Computed values

RhPTe (No. 198); DFT-PBEsol; hole effective mass m$_{h}$* harmonically averaged over directions: 0.286 mₑ; Voigt–Reuss–Hill shear modulus: 90.80 GPa; VRH Young's modulus: 227.1 GPa; C11: 315.2 GPa; C12: 70.01 GPa
scandium aluminate (ScAlO$_{3}$) (No. 11); DFT-PBEsol (remark: doubtful); hole effective mass m$_{h}$* harmonically averaged over directions: 2.266 mₑ
KBaHgBi (No. 216); WC; hole effective mass m$_{h}$* harmonically averaged over directions: 0.395 mₑ
BaSrSn2S4 (P2/m); OFR2 (remark: doubtful); hole effective mass m$_{h}$* harmonically averaged over directions: 0.496 mₑ
BeCdZn$_{2}$S$_{4}$ (No. 121); DFT-r2SCAN; hole effective mass m$_{h}$* harmonically averaged over directions: 0.555 mₑ
PdTl$_{2}$Cl$_{6}$ (No. 225); DFT-PBEsol (remark: doubtful); hole effective mass m$_{h}$* harmonically averaged over directions: 1.778 mₑ
CaInAsO (P63mc); MS-PBEl; hole effective mass m$_{h}$* harmonically averaged over directions: 0.207 mₑ
Ba$_{3}$NF$_{3}$ (No. 221); DFT-r2SCAN; hole effective mass m$_{h}$* harmonically averaged over directions: 0.481 mₑ
BiSeO (No. 139); optB88-vdW; hole effective mass m$_{h}$* harmonically averaged over directions: 0.641 mₑ
NaSr$_{2}$LaSe$_{4}$ (No. 10); DFT (LDA); hole effective mass m$_{h}$* harmonically averaged over directions: 0.636 mₑ
VS$_{2}$IBr (No. 2); rVV10 (remark: doubtful); hole effective mass m$_{h}$* harmonically averaged over directions: 2.538 mₑ
LiLaRhSb (F-43m); DFT (LDA); hole effective mass m$_{h}$* harmonically averaged over directions: 0.315 mₑ
SrCaBiSbO$_{6}$ (No. 146); DFT-r2SCAN; hole effective mass m$_{h}$* harmonically averaged over directions: 1.373 mₑ; maximum zone-centre phonon frequency ω$_{max}$ of the modelled cell: 678.5 1/cm
NaKPdH$_{2}$ (No. 107); MGGAC (remark: doubtful: the gap is so narrow that the bands may be inverted); hole effective mass m$_{h}$* harmonically averaged over directions: 0.526 mₑ
La$_{6}$CoO$_{12}$ (No. 148); DFT-r2SCAN (remark: doubtful: the gap is so narrow that the bands may be inverted); hole effective mass m$_{h}$* harmonically averaged over directions: 3.345 mₑ
barium titanium nitride (BaTiN2) (I-42d); DFT-PBEsol; hole effective mass m$_{h}$* harmonically averaged over directions: 0.685 mₑ; Voigt–Reuss–Hill shear modulus: 34.06 GPa; VRH Young's modulus: 91.95 GPa; C11: 200.9 GPa; C12: 73.34 GPa
BaAlGaTe$_{4}$ (No. 111); DFT (LDA); hole effective mass m$_{h}$* harmonically averaged over directions: 0.280 mₑ; Voigt–Reuss–Hill shear modulus: 15.75 GPa; VRH Young's modulus: 39.81 GPa; maximum zone-centre phonon frequency ω$_{max}$ of the modelled cell: 327.6 1/cm; ΔH$_{mix}$ relative to BaAl$_{2}$Te$_{4}$ (P4/nbm) and BaGa$_{2}$Te$_{4}$ (P4/nbm): 1.043 meV/atom; Poisson's ratio (Hill): 0.264
Mg$_{3}$ZnSe$_{4}$ (No. 38); DFT-PBEsol; hole effective mass m$_{h}$* harmonically averaged over directions: 0.398 mₑ
CdHgSb$_{4}$S$_{8}$ (No. 12); rVV10; hole effective mass m$_{h}$* harmonically averaged over directions: 0.548 mₑ; Voigt–Reuss–Hill shear modulus: 11.23 GPa; VRH Young's modulus: 30.25 GPa; maximum zone-centre phonon frequency ω$_{max}$ of the modelled cell: 314.8 1/cm; ΔH$_{mix}$ relative to HgSb$_{2}$S$_{4}$ (C2/m) and CdSb$_{2}$S$_{4}$ (C2/m): 8.525 meV/atom; Poisson's ratio (Hill): 0.346
Cs3K2LiSb2 (R-3m); r²SCAN+D4 (remark: doubtful); hole effective mass m$_{h}$* harmonically averaged over directions: 1.494 mₑ
Ra$_{2}$TlTaO$_{6}$ (No. 225); AM05 (remark: doubtful); hole effective mass m$_{h}$* harmonically averaged over directions: 0.755 mₑ
LiZrPdAl (No. 216); PBEsol+SOC (remark: doubtful); hole effective mass m$_{h}$* harmonically averaged over directions: 0.897 mₑ
Ca$_{2}$MgO$_{3}$ (No. 164); DFT-r2SCAN; hole effective mass m$_{h}$* harmonically averaged over directions: 0.935 mₑ
Cd$_{2}$Hg$_{2}$ZnS$_{5}$ (No. 119); r²SCAN+rVV10; hole effective mass m$_{h}$* harmonically averaged over directions: 0.246 mₑ
Zr$_{2}$SnSSe$_{5}$ (No. 156); GAM; hole effective mass m$_{h}$* harmonically averaged over directions: 0.301 mₑ
Ca$_{3}$Zn$_{3}$BiP$_{2}$H$_{3}$ (No. 146); DFT-r2SCAN; hole effective mass m$_{h}$* harmonically averaged over directions: 0.393 mₑ
Sr5AsP7 (Cm); mTASK; hole effective mass m$_{h}$* harmonically averaged over directions: 0.809 mₑ
Ag2ZnSiS4 (Pmn21); SCAN+rVV10; hole effective mass m$_{h}$* harmonically averaged over directions: 1.037 mₑ
magnesium tungsten oxide (MgWO$_{4}$) (No. 14); GAM (remark: doubtful); hole effective mass m$_{h}$* harmonically averaged over directions: 3.498 mₑ
ordered HfTe0.5Se0.5S4 (#2); optB88-vdW; hole effective mass m$_{h}$* harmonically averaged over directions: 0.325 mₑ
Cd$_{3}$Zn$_{3}$S$_{2}$Se$_{4}$ (No. 156); DFT-PBEsol; hole effective mass m$_{h}$* harmonically averaged over directions: 0.261 mₑ; Voigt–Reuss–Hill shear modulus: 20.60 GPa; VRH Young's modulus: 55.42 GPa; C11: 85.12 GPa; C12: 46.05 GPa
Cs$_{6}$Au$_{2}$I$_{3}$Br (No. 5); WC (remark: doubtful); hole effective mass m$_{h}$* harmonically averaged over directions: 2.131 mₑ